Calculated properties

| Compound | Symmetry | Case | Method | Remark | Result |
|---|---|---|---|---|---|
| Cu2HgSiTe2S2 | Fmm2 | - | GGA-PBEsol | - | volume per atom 23.0 Å^3/atom |
| Ti2NbSi2 | P4/mbm | Zr dopant on a Ti site (Zr_Ti), 1 in every 12 substituted | LDA | - | mean density of states in a window of roughly ±0.4 eV centred on EF 0.530 states/eV per atom |
| Rb2ReBr6 | Fm-3m | neutral Br vacancy (V_Br), 36-site supercell | PBE0 | not the ground state | computed largest Eg near the Fermi energy 2.317 eV; computed gap between the highest occupied and lowest unoccupied levels 2.317 eV; total spin magnetic moment of the cell 13 μ_B; maximum spin magnetic moment on a single atom 2.852 μ_B |
| L12 LaSn3 | Pm-3m | neutral Sn vacancy (V_Sn), Sn-rich case, periodic cell with 32 atoms | r²SCAN | doubtful: it includes the strain energy of another functional's geometry | E_f 0.35 eV |
| Rb2ScAgF6 | Fm-3m | neutral Rb vacancy (V_Rb), 30-atom host supercell, chemical potentials taken from the elemental phases | vdW-DF2 | - | E_f 5.07 eV |
| MgTa2S4 | Pnnm | - | PET-MAD-S 1.6+D3(BJ) (machine-learned potential) | - | compression modulus 92 GPa |
| Ti2TaAl3 | Cmmm | - | PET-OMAD-S (machine-learned potential) | - | G_VRH 70.67 GPa; VRH Young's modulus 177.0 GPa; Poisson's ratio (Voigt–Reuss–Hill average) 0.252; longitudinal sound velocity vl (polycrystalline) 5.854 km/s; polycrystalline transverse sound velocity 3.369 km/s; elastic Debye temperature θD 443.0 K |
| La2PtPd2 | Immm | (100) surface, 12.4 Å film | r²SCAN+SOC | - | computed band gap 0.00 eV |
| NiAs-type AlP | - | neutral P self-interstitial (P_i), P-rich case, periodic cell with 48 atoms | MACE-MPA-0 (machine-learned potential) | - | E_f 2.16 eV |
| Pd4NiCu3 | P4/mmm | neutral antisite Cu on the Pd sublattice (Cu_Pd), 32-atom host supercell, chemical potentials taken from the elemental phases | r²SCAN+rVV10 | - | E_f 0.07 eV |
| Be2ZnSe3 | Cc | (010) surface, 11.3 Å film | r²SCAN | - | computed minimum direct band gap 3.386 eV |
| Co4Al3Ge | Pmmm | Rh substituting for Co (next to 8 Al), 1 in 16 | r²SCAN | - | lattice parameter a 2.868 Å; b 4.023 Å; unit cell dimension c 8.034 Å; average distance from the dopant site to its 8 nearest neighbors 2.503 Å; volumetric strain based on volume per atom 1.261 % |
| ZrIrCu(100) | Cmcm | 4.2-Å-thick slab | MACE-MPA-0 (machine-learned potential) | - | surface energy per unit area 1.80 J/m2 |
| MgZnSn | Cmc21 | Ga dopant on a Zn site (Ga_Zn), 1 in every 8 substituted | LDA | doubtful: it includes the strain energy of another functional's geometry | energy of substitution 0.14 eV |
| Li2SiSe3 | Cmc21 | - | LDA | doubtful | hole conductivity effective mass (directional harmonic mean) 0.502 m_e |
| LuNbO4 | I41/amd | - | HSE | - | median optical transition energy 10.39 eV |
| MoP2(100) | Cmc21 | 7.8-Å-thick slab | LDA | - | work function φ 4.40 eV |
| SrPuO4 | R-3m | (11-20) surface, 5.8 Å film | HSE | - | net magnetization 0.33 μB per atom |
| MgTiIrPt(100) | I-4m2 | 8.3-Å-thick slab | GGA-PBEsol | - | work function φ 4.47 eV |
| Co2NiSi3(11-20) | P-3m1 | 7.8-Å-thick slab | HSE | - | work function φ 4.98 eV |
| Fe4Pt2Pd3(100) | C2/m | 8.0-Å-thick slab | r²SCAN | - | work function φ 4.40 eV |
| Ga3Al2P5 | C2 | (100) surface, 4.3 Å film | HISS | - | EA 3.95 eV |
| YFe2GeP | I4mm | - | PBEsol+DMFT | - | largest screened d-shell local moment in the paramagnetic phase 0.242 μ_B; largest instantaneous d-shell magnetic moment 1.697 μ_B; m*/m_band 1.333 |
| Mg4PtSi2(11-20) | R-3m | 8.8-Å-thick slab | optB88-vdW | - | computed band gap 0.00 eV |
| V4MoCr3 | Pmmm | Mn substituting for Cr (14-fold site), 1 in 12 | PET-OMat-S (machine-learned potential) | - | energy of substitution -0.48 eV |
| MnIr2Al3(110) | P4/mmm | 8.3-Å-thick slab | GGA-PBEsol | - | work function φ 4.93 eV |
| La3GaO(110) | P4/mmm | 10.7-Å-thick slab | rMS-RPBEl | - | computed band gap 0.00 eV |
| In3Ga3Al2P8 | Pm | Si substituting for Ga (site 1 of 3), 1 in 6 | GGA-PBEsol | doubtful | total spin magnetic moment of the cell 0.443 μ_B; maximum spin magnetic moment on a single atom 0.045 μ_B |
| Sn2S2SeTe | Pm | 2D slab, number of layers: 1 | HSE12 | doubtful: this k-mesh is coarse for a metal | EA 5.48 eV |
| Cr4GeC2As | P-6m2 | (11-20) surface, 7.3 Å film | TM | - | net magnetization 0.65 μB per atom |
| Bi4Si3O12 | I-43d | Pt substituting for Bi, 1 in 8 | HSE | - | lattice parameter a 10.28 Å; average distance from the dopant site to its 3 nearest neighbors 2.017 Å; volumetric strain based on volume per atom -2.325 % |
| CaMgBi(100) | I4/mmm | 4.5-Å-thick slab | HSE | - | computed minimum direct band gap 0.540 eV |